Computed values

| compound | space group | case | experiment | method | result |
|---|---|---|---|---|---|
| WIrO4 | P-421m | - | - | GGA-PBEsol | volumetric mass density 11.03 g/cm³; mean nearest-neighbour distance 1.952 angstrom; lattice constant a 4.581 angstrom; cell length c 6.313 angstrom; average distance from the Ir site to its 6 nearest neighbors 2.040 angstrom |
| indium silver oxide (InAgO) | Cmme | - | - | GGA-PBEsol | volumetric mass density 7.352 g/cm³; mean nearest-neighbour distance 2.150 angstrom; lattice constant a 6.761 angstrom; length of lattice vector b 8.662 angstrom; cell length c 3.683 angstrom; average distance from the Ag site to its 2 nearest neighbors 2.103 angstrom |
| Al₂In₂N₃As | P3m1 | - | - | rev-vdW-DF2 | volumetric mass density 5.197 g/cm³; mean nearest-neighbour distance 2.095 angstrom; lattice constant a 3.525 angstrom; cell length c 11.89 angstrom; average distance from the In site to its 4 nearest neighbors 2.176 angstrom |
| Cd₂SSe | P4/mmm | - | - | GGA-PBE | volumetric mass density 6.310 g/cm³; mean nearest-neighbour distance 2.806 angstrom; lattice constant a 3.968 angstrom; cell length c 5.613 angstrom; average distance from the Cd site to its 6 nearest neighbors 2.806 angstrom |
| SnGeS₂ | Cm | - | - | DFT-LDA | volumetric mass density 5.072 g/cm³; mean nearest-neighbour distance 2.621 angstrom; lattice constant a 6.776 angstrom; length of lattice vector b 3.871 angstrom; cell length c 6.752 angstrom; β angle of the conventional unit cell 109.2 ° |
| Zn₄SeTe₃ | P3m1 | - | - | GGA-PBE | volumetric mass density 5.353 g/cm³; mean nearest-neighbour distance 2.602 angstrom; lattice constant a 4.289 angstrom; cell length c 14.08 angstrom; average distance from the Zn site to its 4 nearest neighbors 2.632 angstrom |
| Sn₂Pb₂Se₃Te | P4/mmm | - | - | r2SCAN meta-GGA | volumetric mass density 7.056 g/cm³; mean nearest-neighbour distance 3.097 angstrom; lattice constant a 6.214 angstrom; cell length c 6.194 angstrom; average distance from the Pb site to its 6 nearest neighbors 3.104 angstrom |
| Ti₂NbCN₂ | Imm2 | - | - | GGA-PBEsol | volumetric mass density 6.378 g/cm³; mean nearest-neighbour distance 2.114 angstrom; lattice constant a 3.039 angstrom; length of lattice vector b 4.284 angstrom; cell length c 9.145 angstrom; average distance from the Ti site to its 6 nearest neighbors 2.138 angstrom |
| La₂Ti₂O₇ pyrochlore | - | +2% biaxial strain in the (001) plane | unstrained La2Ti2O7 (P21): density = 5.6 g/cm³ | GGA-PBEsol | volumetric mass density 5.665 g/cm³; mean nearest-neighbour distance 2.066 angstrom; shortest Ti–neighbor distance in the first coordination shell 1.986 angstrom; d_max from Ti to its first coordination shell 2.015 angstrom; strain along the (001) plane normal -1.727 % |
| intermetallic TiNbCu₄ | F4̄3m | +3% biaxial strain in the (001) plane | - | DFT-LDA | volumetric mass density 8.316 g/cm³; mean nearest-neighbour distance 2.502 angstrom; shortest Ti–neighbor distance in the first coordination shell 2.735 angstrom; d_max from Ti to its first coordination shell 2.950 angstrom; strain along the (001) plane normal -3.240 % |
| Cd3S2Se | P-3m1 | - | - | PBE+D3(BJ) | volumetric mass density 6.369 g/cm³; mean nearest-neighbour distance 2.741 angstrom; lattice constant a 3.894 angstrom; cell length c 9.536 angstrom; average distance from the Cd site to its 2 nearest neighbors 2.730 angstrom |
| fluorite MgF₂ | - | - | MgF2 (sellaite, P42/mnm): density = 3.177 g/cm³ (X-ray) | GGA-PBE | volumetric mass density 3.313 g/cm³; mean nearest-neighbour distance 2.165 angstrom; lattice constant a 4.999 angstrom; average distance from the Mg site to its 8 nearest neighbors 2.165 angstrom |
| gold gallium sulfide (AuGaS₂) | P6̄m2 | - | - | PBE+D3(BJ) | volumetric mass density 5.992 g/cm³; mean nearest-neighbour distance 2.384 angstrom; lattice constant a 4.061 angstrom; cell length c 19.26 angstrom; mean first-shell distance ⟨R⟩ for the S site 2.481 angstrom |
| copper tantalum oxide (CuTaO₃) | Cmcm | - | - | GGA-PBEsol | volumetric mass density 6.519 g/cm³; mean nearest-neighbour distance 1.896 angstrom; lattice constant a 7.279 angstrom; length of lattice vector b 7.472 angstrom; cell length c 5.479 angstrom; average distance from the Cu site to its 4 nearest neighbors 2.123 angstrom |
| WMoSe4 | P-6m2 | - | - | rev-vdW-DF2 | volumetric mass density 7.980 g/cm³; mean nearest-neighbour distance 2.535 angstrom; lattice constant a 3.301 angstrom; cell length c 13.14 angstrom; average distance from the Se site to its 3 nearest neighbors 2.535 angstrom |
| rock-salt SrO | - | - | density = 5.1 g/cm³ (rock-salt), a = 5.16 Å (cubic) | GGA-PBEsol | volumetric mass density 5.089 g/cm³; mean nearest-neighbour distance 2.567 angstrom; lattice constant a 5.133 angstrom; average distance from the O site to its 6 nearest neighbors 2.567 angstrom |